Calculated properties

According to HSE06+D3, Cr2TaO6 [P21] has a largest site-resolved magnetic moment of 2.33 Bohr magnetons, a spontaneous magnetization of 0.00 T and an energetic preference for ferromagnetism over the lowest-lying alternative ordering of -2 meV per magnetic atom.
According to DFT (r2SCAN), Hf3Co2RhSn3 [P-62m] has a largest site-resolved magnetic moment of 1.27 Bohr magnetons, a spontaneous magnetization of 0.00 T, an abs((N_↑ − N_↓)/(N_↑ + N_↓)) at EF of 0.0 % and an energetic preference for ferromagnetism over the lowest-lying alternative ordering of -70 meV per magnetic atom.